Computed values

* Rb2TeBr4I2 (#87): r2SCAN meta-GGA energy of formation -1.22 eV per atom
* HfNbTi2O8 (#65), (100) face, 9.9 Å thick layer: HSE06 hybrid DFT net moment 0.08 μB per atom
* epsilon-Ag3Sn (Pmmn), (100) surface, 9.6 Å film: r2SCAN meta-GGA mean distance to the nearest neighbour 2.931 Å, distance between the film's outermost nuclei 7.363 Å, shortest distance between two atoms 2.904 Å
* YbZn2As2 (P-3m1), (11-20) surface, 4.1 Å film: r2SCAN meta-GGA (remark: doubtful) ionization potential 3.64 eV
* Zr2MoSi6 (C222): HISS+SOC computed band gap 0.00 eV
* NaGaSe2 (#122): SOGGA mean electronic relative permittivity 5.716, long-wavelength refractive index (mean over directions) 2.391
* MgZn2Al2 (#139), (100) face, 5.8 Å thick layer: GGA-PBEsol work function 4.17 eV
* Pd5Au7, film with its surfaces parallel to the (100) planes, film thickness ca. 13 Å, Miller–Bravais indices {10-12} in the hexagonal parent, Ag substitution at the outermost Au positions: GGA-PBEsol density of states within about 0.2 eV of the Fermi level 0.563 states/eV per atom
* CaNi4Sn6 (I-42m), (001) surface, 9.4 Å film: GAM density of states within about 0.2 eV of the Fermi level 0.567 states/eV per atom
* Ta3Nb4N7 (Amm2), Hf substituting for Nb (site 4 of 4), 12.5% Hf: HSE06 hybrid DFT density of states within about 0.4 eV of the Fermi level 0.155 states/eV per atom
* AlInO2 (I4mm): SG4 bulk modulus 110 GPa
* Hf2ZrAgN (#123): GGA-PBEsol density of states within about 0.4 eV of the Fermi level 0.545 states/eV per atom
* MgCd2HgTe4 (Pm), Cl substituting for Te (next to 1 Cd, 2 Hg and 1 Mg), 1 in 16: PET-MAD-S 1.6+D3(BJ) (machine-learned potential) substitution energy -0.74 eV
* HfCoSi2 (Cmcm), (001) surface, 13.6 Å film: r2SCAN+rVV10 computed band gap 0.00 eV
* ScZrTe (#129), (001) face, 7.9 Å thick layer: GGA-PBEsol work function 2.86 eV
* TiMnGaC (#186), (10-10) face, 5.1 Å thick layer: GGA-PBEsol density of states within about 0.2 eV of the Fermi level 0.782 states/eV per atom, spin polarisation near the Fermi level 8.33 %
* HfSn2SiO8 (#71), neutral lithium interstitial (Li_i), relative to the pure elements, supercell of 24 atoms: SevenNet-0 (machine-learned potential) defect formation energy 2.55 eV
* RbBeI3 (#12), iodine-site tellurium (TeI) (3-fold site), sublattice concentration 1/18: GGA-PBEsol substitution energy 1.90 eV
* Co3Zn2Ge2, film with its surfaces parallel to the (0001) planes, slab thickness of about 13 Å, indexed in the ordered cell, Zn atoms nearest the surface replaced with Cd: DFT-LDA density of states within about 0.2 eV of the Fermi level 0.671 states/eV per atom
* CaMgGe (#129), germanium-site phosphorus (PGe), sublattice concentration 1/8: TM (remark: doubtful: it includes the strain energy of another functional's geometry) substitution energy -0.45 eV
* Hf2Ti2S5Se3 (#156): r2SCAN+D3(BJ) lattice constant a 3.575 Å, lattice constant c 23.63 Å
* CoPt2Ni3 (#8): MACE-MPA-0 (machine-learned potential) energy of formation -0.04 eV per atom
* SrPtIn (P213), (001) surface, 10.5 Å film: HISS (remark: doubtful: it includes the strain energy of another functional's geometry) surface energy 0.78 J/m²
* Ca3Ir2Si4 (#12), calcium-site strontium (SrCa) (8-fold site), sublattice concentration 1/9: DFT-LDA density of states within about 0.4 eV of the Fermi level 0.416 states/eV per atom
* LaGa2Al4 (#65): HSE06 hybrid DFT (remark: doubtful: it includes the strain energy of another functional's geometry) energy of formation -0.32 eV per atom
* BaCuO2 (#123), oxygen-site nitrogen (NO), sublattice concentration 1/16: SevenNet-l3i5 (machine-learned potential) substitution energy 4.07 eV
* La2RhSn4 (Amm2): GGA-PBEsol bulk modulus 73 GPa
* Y2PtSi3 (#191), silicon-site arsenic (AsSi), sublattice concentration 1/12: r2SCAN-L density of states within about 0.4 eV of the Fermi level 0.321 states/eV per atom
* Sc2Al3Ge2 (#12): MACE-MPA-0 (machine-learned potential) shear modulus (Hill average) 48.55 GPa, Young's modulus (Hill average) 123.0 GPa, Poisson's ratio (Hill average) 0.266, longitudinal speed of sound in a polycrystal 6.033 km/s, transverse speed of sound in a polycrystal 3.405 km/s, elastic Debye temperature 431.0 K
* spinel CdIn2O4 (#227): HSE06 hybrid DFT longitudinal speed of sound in a polycrystal 5.591 km/s, transverse speed of sound in a polycrystal 2.732 km/s, elastic Debye temperature 380.3 K
* Ca3SiO (#221), silicon-site bismuth (BiSi), sublattice concentration 1/7: r2SCAN meta-GGA lattice constant a 4.713 Å, mean distance from the doped site to its 12 nearest neighbours 3.412 Å, change in volume per atom 1.099 %
* Pt3Cu4 (#160): PET-OMat-S (machine-learned potential) shear modulus (Hill average) 69.17 GPa, Young's modulus (Hill average) 184.2 GPa, elastic constant C11 319.6 GPa, elastic constant C12 128.1 GPa, elastic constant C13 120.0 GPa, elastic constant C33 270.4 GPa